Simulation summary

Tetrakis(dimethylamido)molybdenum adsorbed on a full inhibitor layer of bis(dimethylamino)dimethylsilane (bound by SiMe2(NMe2)2 → SiC4H12N* + C2H6N*; 1.3 per nm²), less one molecule per cell, on clean W(110) (1.48 nm² supercell) was studied in rev-vdW-DF2//r²SCAN+rVV10 (remark: not checked against measurements; the inhibitors move aside, over an unknown barrier), where its E_ads of the molecule (negative = bound) equals -2.70 eV.

Within a mean-field microkinetic model on RPBE//rev-vdW-DF2 (worse than guessing on published processes), thermal ALD of Ru on Ru(0001) using Ru(DMPD)(EtCp) followed by O3 (doses: 10 Pa for 2 s then 100 Pa for 10 s, with 5 s purges, dmpd: 2,4-dimethylpentadienyl) (remark: this model missed its lab check; the model has no sink for the precursor's carbon, so any that stays limits growth; etching; that may be false, as this functional puts deposition too far uphill; etching may be this functional's error) is found to have a net number of Ru atoms deposited per unit area per cycle at 400 °C of -1.1 atoms/nm².

Within rev-vdW-DF2, solid Fe2(C4H14NSi2)4 (C4H14NSi2 has SMILES C[SiH](C)[N-][SiH](C)C) (molecular crystal in the P-1 structure, primitive cell of 1 formula unit) (remark: the crystal's bond lengths may be wrong, to judge by measurements) is found to have a mean Fe-N bond length of 1.946 angstrom, a mean bridged Fe-Fe distance of 2.476 Å, a shortest nonbonded Si...Si distance between molecules of 4.12 angstrom, a shortest nonbonded H...H distance between molecules of 2.26 angstrom and a minimum intermolecular Si–H distance of 3.28 angstrom.

a free-standing (110) film of 6 cation layers cut from tetragonal (P42/nmc) ZrO2 (indexed on a 3.6 × 3.6 × 5.2 Å cell, at +3% biaxial strain, bare, held to its symmetry) was studied in r²SCAN+rVV10 (remark: not checked against measurements; keeps its phase only while its symmetry is held), where its effective coordination number (ECN) in cation layer 1 from the surface, top and bottom averaged equals 5.0, its effective coordination number (ECN) in cation layer 2 from the surface, top and bottom averaged equals 5.9 and its effective coordination number (ECN) in cation layer 3 from the surface, top and bottom averaged equals 5.8.

Within RPBE, a 5-atom Rh cluster on bare NiAl(110) (lowest form found, unreacted with the surface) (remark: the same calculation in r2SCAN+rVV10 missed its lab check) is found to have an Eb = [n E_adatom/slab − E_cluster/slab − (n − 1) E_slab]/n of 0.31 eV, an energy per atom relative to the bulk metal of 0.57 eV, an energy released per atom on forming the adsorbed cluster from free gas-phase atoms (positive if exothermic) of 4.42 eV and a splitting energy into 3-atom + 2-atom adsorbed clusters of 0.53 eV.

Au migration by the vacancy mechanism in TiN in Fm-3m (on N's site, paired with a vacancy of N, rich limits set by the pure elements or spontaneous vacancies, ignoring other compounds) was studied in DFT (r2SCAN) (remark: this method missed its lab check; diffusion in real samples may be far faster), where its activation energy of diffusion with equilibrium vacancies, Ti-rich equals 3.47 eV and its activation energy of diffusion with equilibrium vacancies, N-rich equals 5.68 eV.

Within harmonic transition-state theory on rev-vdW-DF2, splitting of chemisorbed COOH into adsorbed CO2 and a hydrogen adatom on Si-terminated NiSi2(111) (remark: this method missed its lab check on barriers) is found to have a log10 kf(200 °C) in s⁻¹ of 4.6, a log10 kf(300 °C) in s⁻¹ of 5.8, a log10 kf(400 °C) in s⁻¹ of 6.6 and a common logarithm of the rate constant of the back reaction in s⁻¹ per site, at 300 °C and unit coverages of 4.1.

Within hybrid DFT (HSE06), a vacant O site near the boundary between a nitrided SiO2 film and the polar faces of the 4H polytype of SiC (defect 3.9 Å deep in amorphous SiO2 from interface no. 1, nitridated SiO2 on the Si face of (0001) 4H-SiC, at a site bound to 2 Si) (remark: one site in one model; a metastable level; not converged with the cell's size; this method missed its lab check) is found to have an E_vert(+2 → +1) − EV in 4H-SiC of 3.14 eV, a reorganisation energy released in charge state +1 after vertical charge transition from +2 of 2.16 eV and a ΔQ between the relaxed geometries of charge states +2 and +1 of 3.8 amu^½ Å.

The reaction O-H* + HfI4 → O-HfI3* + HI on amorphous Al2O3 with 7.2 OH/nm² (1.11 nm² supercell) was studied in rev-vdW-DF2//r²SCAN+rVV10 (remark: r2SCAN+rVV10 missed its lab check on barriers; a higher saddle may lie on the way; a lower path may exist; includes a surface proton's move; one patch of a glass that a learned potential made; other bonds change too; the slab has a lower form), where its barrier height measured from the adsorbed state equals 0.78 eV.

Sulfur replacing oxygen in alpha-quartz SiO2 in P3_221 (charge +2, atom: S with 1 O at 1.78 Å and 2 Si at 2.27 to 2.35 Å, part of the defect) was studied in DFT (r2SCAN) (remark: metastable, as the same atoms form a lower defect), where its net Bader charge on S in the ground state equals -0.22 e.

Within ωB97X-D3(BJ), the ligand-exchange pathway from WO2Cl2 + Si2H6 to WH(O)2Cl + SiH3SiH2Cl in the gas phase is found to have a W–H internuclear separation for the new bond in the first-listed product of 1.72 angstrom, a W–H Mayer bond order in the first product (new bond) of 0.97, a Hirshfeld charge of W in the first product of 0.77 e, a Si-Cl bond length in the second product (bond formed by the reaction) of 2.06 angstrom, a Mayer bond order of the new Si-Cl bond in the second product of 1.11 and a Hirshfeld net atomic charge on the silicon atom at the site of reaction in the second product of 0.25 e.

Within r²SCAN+rVV10, RuO4(ads) on freestanding ML-WSe2 (adsorbed without dissociation, 0.66/nm²) (remark: the gap nearly closes, so it's sensitive to the cell and method) is found to have a closest nonbonded contact between adsorbate Ru and surface Se of 3.81 angstrom and a largest change in d(Ru–O) from the free to the adsorbed molecule of 0.009 angstrom.